{"formula": "glassy Ta₂O₅-ZnO (molar ratio 49.3:50.7)", "xc": "r2SCAN", "remark": "a learned potential made the glass", "static dielectric constant": 17.314}
{"formula": "glassy Bi₂O₃-Ta₂O₅-WO₃ (molar ratio 57.5:19.5:23)", "xc": "r2SCAN+rVV10", "remark": "a learned potential made the glass; this method failed its lab check; its conductivities tend to be low", "Allen-Feldman thermal conductivity (600 K) [W/(m K)]": 0.589}